Calculated properties

r2SCAN+rVV10 run on orthorhombic P(010)/cubic NaF(100) interface finished: work of separation W_sep = 0.252 J m-2, shortest distance across the interface = 3.17 Å, interface dipole potential step ΔV = 0.329 eV
r2SCAN+rVV10 run on hexagonal BeO(10-10)/tetragonal BAsO4(100) interface finished: work of separation W_sep = 0.354 J m-2, shortest distance across the interface = 1.90 Å, interface dipole potential step ΔV = 1.09 eV
r2SCAN+rVV10 run on fcc Cu(100)/eulytite-type Bi4Ge3O12(110) interface (remark: this method failed a lab check: work of separation) finished: work of separation W_sep = 1.19 J m-2
r2SCAN+rVV10 run on P63/mmc V2AlC(0001) on P63/mmc Cr2AlC(0001), fit 2 finished: work of separation W_sep = 6.00 J m-2, shortest distance across the interface = 2.30 Å, ΔΦ (V2AlC relative to Cr2AlC) = 0.267 eV
r2SCAN+rVV10 run on β′-TaRu(110)/fcc Co(111) interface finished: work of separation W_sep = 4.91 J m-2, shortest distance across the interface = 2.44 Å, ΔΦ (TaRu relative to Co) = -0.453 eV
r2SCAN+rVV10 run on cubic CaSe(100)/orthorhombic SiSe2(110) interface, lattice match 2 finished: work of separation W_sep = 0.266 J m-2, shortest distance across the interface = 3.17 Å, interface dipole potential step ΔV = 0.433 eV
r2SCAN+rVV10 run on orthorhombic GaO2H(100)/hexagonal MgTe(10-10) interface finished: work of separation W_sep = 0.401 J m-2, shortest distance across the interface = 2.10 Å, interface dipole potential step ΔV = -0.801 eV
r2SCAN+rVV10 run on cubic Ir(111)/L12 HfIr3(111) interface finished: work of separation W_sep = 6.07 J m-2, shortest distance across the interface = 2.67 Å, ΔΦ (Ir relative to HfIr3) = 0.658 eV
r2SCAN+rVV10 run on Fm-3m YB12(110) on Pnma YCrO3(100) (remark: this method failed a lab check: work of separation) finished: work of separation W_sep = 2.52 J m-2
r2SCAN+rVV10 run on cubic SiGe(110)/rhombohedral KErTe2(10-14) interface finished: work of separation W_sep = 0.681 J m-2, shortest distance across the interface = 2.64 Å, interface dipole potential step ΔV = 1.16 eV
r2SCAN+rVV10 run on hexagonal NbN(10-11)/413 MAX phase AlTi4N3(0001) interface finished: work of separation W_sep = 3.96 J m-2, shortest distance across the interface = 2.56 Å, ΔΦ (NbN relative to AlTi4N3) = -1.38 eV
r2SCAN+rVV10 run on Pa-3 SrN2O6(110) on P63mc CdSe(11-20) finished: work of separation W_sep = 0.284 J m-2, shortest distance across the interface = 2.55 Å, interface dipole potential step ΔV = -0.293 eV
r2SCAN+rVV10 run on cubic HoTe(100)/cuprite Cu2O(111) interface (remark: this method failed a lab check: work of separation) finished: work of separation W_sep = 2.43 J m-2
r2SCAN+rVV10 run on P63mc InN(10-10) on Pca21 Bi2MoO6(110) finished: work of separation W_sep = 1.37 J m-2, shortest distance across the interface = 2.17 Å, interface dipole potential step ΔV = -0.0338 eV
r2SCAN+rVV10 run on tetragonal BaHI(001)/trigonal SnS2(0001) interface finished: work of separation W_sep = 0.186 J m-2, shortest distance across the interface = 3.70 Å, interface dipole potential step ΔV = 0.0407 eV
r2SCAN+rVV10 run on bcc Li(100)/pyrochlore Bi2Ir2O7(100) interface, lattice match 4 finished: work of separation W_sep = 3.45 J m-2, shortest distance across the interface = 1.76 Å, ΔΦ (Li relative to Bi2Ir2O7) = -1.93 eV
r2SCAN+rVV10 run on cubic Ir(100)/orthorhombic MgGeN2(010) interface (remark: this method failed a lab check: work of separation) finished: work of separation W_sep = 2.96 J m-2
r2SCAN+rVV10 run on tetragonal InGaSb2(100) [zincblende (110)]/cubic NaF(100) interface, lattice match 2 finished: work of separation W_sep = 0.184 J m-2, shortest distance across the interface = 2.29 Å, interface dipole potential step ΔV = 0.961 eV
r2SCAN+rVV10 run on cubic FeRh(100)/cubic TiN(100) interface, lattice match 2 finished: work of separation W_sep = 2.36 J m-2, shortest distance across the interface = 2.18 Å, ΔΦ (FeRh relative to TiN) = 1.50 eV
r2SCAN+rVV10 run on P63/mmc Na3Sb(0001) on P63/mmc WS2(0001) finished: work of separation W_sep = 0.354 J m-2, shortest distance across the interface = 3.00 Å, interface dipole potential step ΔV = -1.13 eV
r2SCAN+rVV10 run on cubic Fe(110)/fluorite-type NiSi2(111) interface finished: work of separation W_sep = 3.50 J m-2, shortest distance across the interface = 2.26 Å, ΔΦ (Fe relative to NiSi2) = 0.350 eV
r2SCAN+rVV10 run on tetragonal HfH2(112)/tetragonal MoO2(001) interface finished: work of separation W_sep = 3.31 J m-2, shortest distance across the interface = 1.85 Å, ΔΦ (HfH2 relative to MoO2) = -0.851 eV
r2SCAN+rVV10 run on SiO2(110) [I-42d]/ferroelectric orthorhombic HfO2(100) interface finished: work of separation W_sep = 3.22 J m-2, shortest distance across the interface = 1.64 Å, interface dipole potential step ΔV = 1.32 eV
r2SCAN+rVV10 run on Fm-3m BaTe(100) on I41/amd CaCrO4(101) finished: work of separation W_sep = 0.515 J m-2, shortest distance across the interface = 2.83 Å, interface dipole potential step ΔV = 0.978 eV